Computed values

formula; symmetry; case; method; electron affinity χ [eV]
Ag2O3; Fdd2; (110) surface, 16.2 Å film; DFT (LDA); 6.53